Calculated properties

theta-aluminum(III) oxide, +3% isotropic strain within the (001) plane by rigid-ion Morse (force field) -> energy difference ΔE with respect to the unstrained lattice 18.29 meV per atom, average in-plane stress (σxx + σyy)/2 (tensile > 0) 11.04 GPa
monoclinic W4S5Se3 (Pm), +3% isotropic strain within the (001) plane by PBE+D3(BJ) -> average volume per atom 19 A^3/atom
tetragonal MgSnS2 (P4mm) by LDA (remark: without LO-TO splitting) -> highest optical phonon frequency at Γ 381 cm⁻¹
tetragonal AlPO4 (aluminium orthophosphate) (I-4), -0.75% isotropic strain within the (001) plane by r2SCAN -> calculated Eg^dir 6.535 eV